Calculated properties

formula  case  functional  remark  result
gaseous MnI(CO)5  name: pentacarbonyliodomanganese  ωB97M-V//ωB97X-D3(BJ)  -  RMS radius of the excess-electron orbital in the relaxed anion 2.2 Å
dimerized Si0.5Ge0.5(100) (2×1) with one Cl at each end of every dimer, after O adsorption at an areal density of 3.3 atoms per nm²  1.23 nm² cell  RPBE//r²SCAN+rVV10  a rebuilt layer, which a real surface needn't reach; one random arrangement of the alloy; r2SCAN+rVV10 missed its lab check on level shifts  ΔE_vac vs. the unmodified surface (referenced to the potential deep in the slab) 0.00 eV
Mo substituting for Si at the (110) twin boundary in MnP-type NiSi  substituting for Si 1.0 Å from the boundary plane, one solute atom per 0.68 nm²  r2SCAN  not checked against measurements  impurity segregation energy with respect to a substitutional lattice site in bulk NiSi (negative if bound) -0.47 eV
InN(0001) surface with spectator H adatoms away from the reaction site  reaction NH3(g) + CH3* → NH2* + CH4(g) (exchange with a surface group; the molecule's H atom bonds to the surface group's C atom, and the rest of the molecule stays on the surface) at a surface In atom, H on three top atoms in four, a neighbouring In bears H, 1.30 nm² cell  r²SCAN+rVV10  not checked against measurements  activation energy from the adsorbed state 1.38 eV; apparent activation energy (TS relative to the separated reactants) -0.23 eV; reverse barrier height with respect to the products in their adsorbed state 1.00 eV
MoO2Cl2 adsorbed on Mo(321) precovered with 7.2 CH3 per nm²  1.11 nm² cell  RPBE//rev-vdW-DF2  the same calculation in rev-vdW-DF2 missed its lab check on clean surfaces; the layer rearranges into a higher form than its reference, and a lower one may exist; the search may have missed a lower arrangement of the layer  adsorption energy (negative values indicate binding) -0.94 eV
clean Cu(111) surface  reaction MoCl5 → MoCl4* + Cl* at a full inhibitor layer of ethanol (bound by EtOH → C2H5O* + ½ H2; 4.7 per nm²), 1.48 nm² cell  rev-vdW-DF2//r²SCAN+rVV10  not checked against measurements; an unconfirmed saddle; the inhibitors move aside, over an unknown barrier  apparent barrier (transition state vs. separated reactants) -1.70 eV; activation barrier from the adsorbed state 0.40 eV; inhibitor-induced shift in transition-state energy (inhibited minus uninhibited surface, each at its best site) 0.69 eV
a free-standing (100) film of 6 cation layers cut from monoclinic (P21/c) ZrO2  at -1.5% biaxial strain, bare  HSE06 on r²SCAN+rVV10 geometries  not checked against measurements; the k-mesh can miss a band edge  electron affinity from the bulk CBM, averaged over both surfaces 3.10 eV
α-cristobalite SiO2(101) surface with 4.9 single silanols/nm²  etch step (*O)2SiF2 + CF4(g) → (*O)SiF3 + *OCF3 (CF4 breaking the Si-O back bond; once the site has reacted with 1 HF), 1.63 nm² cell  HSE06-D3(BJ)//r²SCAN+rVV10 with a ωB97M-V cluster correction  not checked against measurements  ΔE_ads prior to reaction (< 0 when bound) -0.18 eV; product energy minus the sum of the isolated reactant energies 0.32 eV
isolated Na atom on a suspended pristine 1H-WS2 monolayer  -  RPBE on r²SCAN+rVV10 geometries  the same calculation in r2SCAN+rVV10 missed its lab check  depth of the deepest binding site below the free-atom energy (positive if bound) 0.41 eV; transition-state energy relative to the isolated atom, for passage through the sheet 8.61 eV
the reaction AlI3* + CuI* → AlI4* + Cu* on Al-terminated θ-CuAl2(001)  -  r²SCAN+rVV10//rev-vdW-DF2  this method puts whole depositions too far uphill; an adsorbate has partly split; the surface itself rearranges  ΔEr (each adsorbed species calculated separately) 0.33 eV
β-Si3N4(0001) with surface group densities of 6.0 nm⁻² (OH) and 6.0 nm⁻² (NH)  inhibitor layer of bis(dimethylamino)dimethylsilane (bound by SiMe2(NMe2)2 + H* → SiC4H12N* + C2H7N), 1.50 nm² cell  rev-vdW-DF2//r²SCAN+rVV10  r2SCAN+rVV10 missed its lab check on layers' densities and losses; the slab has a lower form  saturation coverage, until sites run out or further molecules gain over 0.6 eV less than the first 2.0 molecules per nm²
C54 titanium disilicide  arsenic-for-silicon substitution  PBEsol  not checked against measurements  Ω_rel 1.9 Å³; formation energy sensitivity to equibiaxial tensile strain in the (001) plane, ∂E_form/∂ε -39 meV/%; ∂E_form/∂ε for [100] uniaxial loading with free lateral relaxation, tensile strain positive -18 meV/%